| formula | space group | functional | result |
|---|---|---|---|
| ordered InAs₀.₇₅P₀.₂₅ | P-43m | r²SCAN+rVV10 | wavenumber shift per unit pressure of the highest-lying mode 6.8 cm-1/GPa; mode Grüneisen parameter of the highest-frequency phonon 1.42; minimum of −∂ln ωi/∂ln V over modes with ωi ≥ 50 cm-1 -2.2; incompressibility 63 GPa |
| Ba3Sn2MoO9 | C2/m | r²SCAN+U | one-dimensional rms displacement of Ba atoms at 0 K 0.035 angstrom; one-dimensional rms displacement of Sn atoms at 0 K 0.028 angstrom; one-dimensional rms displacement of Mo atoms at 0 K 0.029 angstrom; one-dimensional rms displacement of O atoms at 0 K 0.060 angstrom |